DFT results

Q: What does LDA give for trigonal HfSiC2 [No. 156] (P3m1 ordering, 12% unlike pairs)?
A: The computed band gap is 0.6 eV.

Q: What does PET-OMat-S (machine-learned potential) give for TiSi3O8 [C2/m]?
A: The volume is 9 Å³ per atom.

Q: What does PBE+D3(BJ) give for MgSiN2 [P-6m2]?
A: The density of states within about 0.2 eV of the Fermi level is 0.617 states/eV per atom and the mean Fermi velocity is 2.052 10⁵ m/s.

Task: estimate the GFN1-xTB (tight binding) result for trigonal ordered Ge0.75Si0.25 [No. 156].
Answer: lowest optical phonon at the zone centre (negative if imaginary) 42.53 cm⁻¹

Task: estimate the PBE+D3(BJ) result for trigonal TiGeS3Se [No. 156] (with the lattice vectors of SnGeS3Se).
Answer: density of states within about 0.2 eV of the Fermi level 0.123 states/eV per atom

Q: What does GGA-PBEsol give for sphalerite-type CdSe (under biaxial strain of +1% in the (001) plane) (remark: without LO-TO splitting)?
A: The top optical phonon is 166 cm⁻¹.
Experimentally, unstrained CdSe (zincblende, F-43m) has a zone-centre TO phonon of 169 cm⁻¹ (300 K).

Task: estimate the r²SCAN result for orthorhombic GaAlNSb [No. 25] (remark: without LO-TO splitting).
Answer: top optical phonon 728 cm⁻¹

Task: estimate the GGA-PBE result for rhombohedral TiPd [No. 166] (remark: doubtful).
Answer: density of states within about 0.2 eV of the Fermi level 1.312 states/eV per atom

Task: estimate the rigid-ion Morse (force field) result for cubic ordered Al2Mg0.5Zn0.5O4 [No. 216] (under biaxial strain of +1% in the (111) plane).
Answer: volume 9 Å³ per atom

Q: What does GGA-PBE give for HfMo2N3 [P-6m2] (-1.5% biaxial strain in the (10-10) plane)?
A: The lattice constant c is 16.91 Å, the density is 10.87 g/cm³, the mean distance to the nearest neighbour is 2.197 Å, the shortest distance from Mo to its first shell of neighbours is 2.180 Å, the longest distance from Mo to its first shell of neighbours is 2.200 Å and the strain normal to the (10-10) plane is 1.089 %.

Task: estimate the GGA-PBE result for Ti2SnO6 [C222].
Answer: energy of formation -2.5 eV per atom

Task: estimate the GGA-PBE result for WMoO5 [Amm2] (-0.5% biaxial strain in the (100) plane).
Answer: density of states within about 0.2 eV of the Fermi level 0.335 states/eV per atom, energy relative to the unstrained cell 1.366 meV/atom and mean in-plane stress, positive in tension -2.876 GPa